Simulation summary

Formula  Symmetry  System  Theory  Result
LaPt4Pd  P-6m2  Li substituting for Pd, 1 in 6  GGA-PBEsol  density of states N(E) averaged over approximately EF ± 0.4 eV 0.644 states/eV per atom
francium copper oxide (FrCuO2)  Cmcm  (100) facet, 11.0 Å thick  HSE  mean nearest-neighbour distance 2.096 Å; z_max − z_min of the slab's atomic positions 8.551 Å; shortest interatomic distance d_min 1.811 Å